Calculated properties

Task: estimate the HSE06 result for the (100) surface plane of Pd5Au (C2/m) (slab thickness = 11.3 Å).
Answer: calculated band gap 0.00 eV

Q: What does SCAN0 give for In4ZrTe4 (P-1)?
A: The calculated band gap is 1.02 eV.

Task: estimate the HSE12s result for the (10-10) surface of PdNi5 (P-62m) (15.1 Å film).
Answer: calculated band gap 0.00 eV

Q: What does PBEsol give for the (010) surface plane of Sr2MgPt2Sn3 (Cm) (slab thickness = 6.6 Å)?
A: The calculated band gap is 0.00 eV.

Task: estimate the MS-PBEl result for HfTi3Ge2 (Fmm2).
Answer: calculated band gap 0.00 eV

Task: estimate the TASK result for the (110) surface plane of monoclinic ZnMoO4 (slab thickness = 3.6 Å).
Answer: calculated band gap 4.29 eV
Experiment gives bulk ZnMoO4 (wolframite, P2/c) a band gap of 3.22 eV.

Q: What does HSE06 give for RhAsP (P2_1)?
A: The calculated band gap is 0.87 eV.

Task: estimate the PBEsol result for SnSiO4 (Cmmm).
Answer: calculated band gap 2.14 eV

Task: estimate the r2SCAN result for the (001) surface plane of ScHfAg (Pnma) (slab thickness = 6.0 Å).
Answer: calculated band gap 0.00 eV

Q: What does sX-LDA give for Cu4ZnCdGe2S2Se6 (Cm)?
A: The calculated band gap is 1.09 eV.

Q: What does MS-PBEl give for the (100) surface plane of YbNi2P2 (I4/mmm) (slab thickness = 11.5 Å) (remark: 4f levels left out)?
A: The calculated band gap is 0.00 eV.

Q: What does PBEsol give for the (110) surface plane of CaNiIn4 (Cmcm) (slab thickness = 8.5 Å)?
A: The calculated band gap is 0.00 eV.

Q: What does HSE06 give for Nb4Co3Rh (Fmm2)?
A: The calculated band gap is 0.00 eV.

Task: estimate the HSE06 result for a (010)-cut slab of FrLi2As (approximately 14 Å thick, indexed in the ordered unit cell, with In on the outermost Li sites).
Answer: calculated band gap 1.07 eV

Q: What does r2SCAN+rVV10 give for the (001) surface plane of MnFeB3 (Cmcm) (slab thickness = 10.3 Å)?
A: The calculated band gap is 0.00 eV.

Task: estimate the optB86b-vdW result for Ti3WRu2 (P4/mmm).
Answer: calculated band gap 0.00 eV